Computed values

| formula | space group | case | functional | remark | result |
|---|---|---|---|---|---|
| InGaZnO4 quenched into the amorphous state at 270 K ps⁻¹ | - | O atom (neighbours Ga at 1.87 Å (which has 4 O), Zn at 2.07 Å (4 O), In at 2.15 Å (5 O), In at 2.29 Å (5 O); 4.48 Å from the defect) at an O vacancy holding one H (charge 0; as H on metal; the missing O was bonded to 2 In and 1 Zn; nearest metals In at 1.8 Å, In at 2.0 Å, In at 2.6 Å, Ga at 3.2 Å and Ga at 3.3 Å) | LAK on r2SCAN geometries | a learned potential made the glass; this form is never the stable one in HSE06 | s-orbital spin population in the atom's PAW sphere 0.005 electrons; p-electron spin moment of the atom within its PAW sphere 0.054 electrons |
| LiCa2Ge3 | Pnnm, no. 58 | at the r2SCAN equilibrium geometry, lattice constants ordered c < a < b | DFT (PBEsol) | - | ballistic-limit conductance per cross-sectional area, current crossing the (111) plane 0.273 ×10¹⁵ S/m² |
| aluminum | Fm-3m, no. 225 | γ-line for a rigid shift of 1/2[110] on the (001) plane | LDA on r2SCAN geometries | not checked against measurements | unstable stacking fault energy γ_usf with relaxation only normal to the slip plane 375 mJ/m² |
| single Ca atom on freestanding GaSe monolayer with one Se vacancy in the top Se layer | - | - | RPBE on r2SCAN+rVV10 geometries | not checked against measurements; from below, a trap on the path costs more to leave | permeation barrier through the sheet from the upper side, relative to the adsorption site where the atom lands 1.07 eV; through-sheet diffusion barrier from below, starting at the landing site 0.80 eV |
| gas-phase reaction SbH2(vinyl) → SbH + C2H4 | - | - | ωB97M(2)//PBE0-D3(BJ) | not checked against measurements; the products need a change of spin | Δ‡H at 298 K (one step) 146.8 kJ/mol |
| the reaction Ru(PhEt)(chd)* → Ru(chd)* + PhEt* on Ru(0001) precovered with 5.0 O per nm² | - | 1.59 nm² cell, PhEt: ethylbenzene, chd: 1,3-cyclohexadiene | optB88-vdW//rev-vdW-DF2 | the same calculation in rev-vdW-DF2 missed its lab check on clean surfaces' barriers; any barrier to entering the layer is left out; DFT didn't follow the whole path; the saddle is mainly another motion than the bond's breaking | saddle-point energy with respect to the gaseous reactant -0.69 eV |
| non-crystalline In–Ga–Zn oxide with [In]:[Ga]:[Zn] = 1:3:6 | - | pristine structure | r2SCAN with semicore states | such values missed their lab check; a learned potential made the glass | mean absolute ¹⁷O quadrupolar coupling constant C_Q averaged over 4 quenched samples 3.54 MHz; ¹⁷O ⟨abs(C_Q)⟩ (min over 4 quenched cells) 3.25 MHz; mean absolute C_Q(¹⁷O), max. of 4 quenched samples 3.79 MHz; scatter (1σ) of the mean size of the quadrupole coupling C_Q of ¹⁷O (over 4 quenched samples) 0.23 MHz; mean size of the quadrupole coupling C_Q of ⁶⁷Zn (mean over 4 quenched samples) 23.7 MHz; mean size of the quadrupole coupling C_Q of ⁶⁷Zn (lowest of 4 quenched samples) 22.5 MHz |
| second transition state of Si-O bond rupture in the wet etching of SiO2 by aqueous HF2⁻ (cluster model Si(OH)2F-OSiH3) | - | 3 further explicit waters, etchant at 1 mol/L, associative path; at this point: Si-O breaks and H transfer | B3LYP-D4/C-PCM | - | d(Si–O) for the bond to the leaving group 2.142 Å; magnitude of the unstable-mode frequency 126 cm⁻¹ |
| free-standing θ-Al2O3(001) slab (C2/m) with 6 cation layers | - | 2×1 slab with H2O adsorbed on both sides, 5 per 34 Å² on each, indexed to a 11.8 × 2.9 × 5.6 Å cell | one-shot HSE06 on r2SCAN+rVV10 orbitals and geometries | not checked against measurements | formation energy from bulk corundum (α, R-3c) and free H2O molecules at 0 K -116.7 meV per cation; energy of the crystal that it was cut from relative to the bulk α (corundum, R-3c) phase 45.1 meV per cation |
| gallium antimonide | - | fluorine replacing antimony, 1×10²⁰ cm⁻³ neutral defects, fluorine relaxed off-site into a vacancy–interstitial-like configuration | PBEsol (partly with r2SCAN force constants) + T-matrix and Boltzmann transport | the same calculation in r2SCAN missed its lab check; from a small supercell, whose images affect the defect strongly; the host's gap nearly or wholly closes in this functional; sensitive to a small gap between the defect's levels | lattice thermal conductivity at 300 K with defect scattering from the mass difference only 22.8 W/m-K; LTC at 300 K with the defect modelled solely by changes in interatomic force constants 9.35 W/m-K |
| bare (111) facet of bixbyite-structured In2O3 | - | ligand transfer O* + Hhfac → O-H* + hfac*, which hands hfac to a top In atom (originally bonded to 5 O), in-plane supercell area: 1.78 nm2 | RPBE//r2SCAN+rVV10 | not checked against measurements | ΔE_ads before reaction (negative if bound) 0.68 eV; reaction energy ΔEr from the isolated reactants to the product -0.63 eV; reaction energy (from the separated reactants to the product, in the surface's lowest form found) -0.18 eV |
| gaseous GaMe3(NH2Me) | - | - | PBE0-D3(BJ) | - | Ga-C bond length (central atom to ligand) 1.985 Å; Ga-N bond length (central atom to ligand) 2.171 Å; IAO atomic charge at the Ga center 0.83 e; net Bader charge on the Ga center 1.37 e |